reaction of WCl2F4 with HCl to form WCl3F3 and HF in the gas phase; r²SCAN-D4//ωB97X-D3(BJ) (remark: the same calculation in ωB97M-V missed its lab check on activation energies); enthalpic barrier at 298 K from infinitely separated reactants along the singlet reaction path: 87.1 kJ mol⁻¹
reaction of In(CH3)Cl2 with HCl to form InCl3 and CH4 in the gas phase; PW6B95-D3(BJ)//ωB97X-D3(BJ) (remark: the same calculation in ωB97M-V missed its lab check on activation energies); enthalpic barrier at 298 K from infinitely separated reactants along the singlet reaction path: 55.3 kJ mol⁻¹
homogeneous gas reaction in which SiHCl3 and Ga(CH3)3 swap ligands to yield SiHCl2CH3 and Ga(CH3)2Cl; r²SCAN-D4//ωB97X-D3(BJ) (remark: not checked against measurements); enthalpic barrier at 298 K from infinitely separated reactants along the singlet reaction path: 83.5 kJ mol⁻¹
gas-phase abstraction Rh(C2H4)2(acac) + O → Rh(CH3C(O)CHC(CH2)O)(C2H4)2 + OH, acac: acetylacetonate; r²SCAN-D4//ωB97X-D3(BJ) (remark: the same calculation in ωB97M-V missed its lab check on activation energies); activation enthalpy at 298 K relative to the separated reactants on the triplet surface: -27.5 kJ mol⁻¹
gas-phase abstraction WH2Cp2 + F → WHCp2 + HF; PW6B95-D3(BJ)//ωB97X-D3(BJ) (remark: the same calculation in ωB97M-V missed its lab check on activation energies; strong spin-orbit coupling is left out); enthalpy of activation at 298 K (doublet pathway, from separated reactants): -189.4 kJ mol⁻¹
reaction of WOCl4 with HBr to form WOBrCl3 and HCl in the gas phase; PW6B95-D3(BJ)//ωB97X-D3(BJ) (remark: the same calculation in ωB97M-V missed its lab check on activation energies); enthalpic barrier at 298 K from infinitely separated reactants along the singlet reaction path: 35.5 kJ mol⁻¹
reaction of Hf(CH3O)(OH)3 with H2O to form Hf(OH)4 and CH3OH in the gas phase; PW6B95-D3(BJ)//ωB97X-D3(BJ) (remark: the same calculation in ωB97M-V missed its lab check on activation energies; the saddle lies below the separated products); enthalpic barrier at 298 K from infinitely separated reactants along the singlet reaction path: -6.2 kJ mol⁻¹
gas-phase abstraction Pt(acac)2 + CH3 → Pt(CH3C(O)CHC(CH2)O)(acac) + CH4, acac: acetylacetonate; r²SCAN-D4//ωB97X-D3(BJ) (remark: the same calculation in ωB97M-V missed its lab check on activation energies); enthalpy of activation at 298 K (doublet pathway, from separated reactants): 20.9 kJ mol⁻¹
the gas-phase ligand exchange SiBr4 + GeH4 → SiHBr3 + GeH3Br; r²SCAN-D4//ωB97X-D3(BJ) (remark: not checked against measurements); enthalpic barrier at 298 K from infinitely separated reactants along the singlet reaction path: 178.5 kJ mol⁻¹
gas-phase conversion of Al(CH3)2Cl to Al(SiCl3)(CH3)2 via silylation by Si2Cl6 with release of SiCl4; PBE0-D3(BJ)//ωB97X-D3(BJ) (remark: not checked against measurements); enthalpic barrier at 298 K from infinitely separated reactants along the singlet reaction path: 127.4 kJ mol⁻¹
gas-phase reaction Al(N(CH3)2)3 + PH3 → Al(N(CH3)2)2(PH2) + HN(CH3)2; PBE0-D3(BJ)//ωB97X-D3(BJ) (remark: the same calculation in ωB97M-V missed its lab check on activation energies); enthalpic barrier at 298 K from infinitely separated reactants along the singlet reaction path: 41.8 kJ mol⁻¹
reaction of MoCl2I2 with HI to form MoClI3 and HCl in the gas phase; CCSD(T)//ωB97X-D3(BJ) (remark: the same calculation in ωB97M-V missed its lab check on activation energies; part of the path wasn't followed, so the barrier may be higher; its basis overbinds saddles with such heavy atoms, so the barrier is probably too low); activation enthalpy at 298 K relative to the separated reactants on the triplet surface: 32.2 kJ mol⁻¹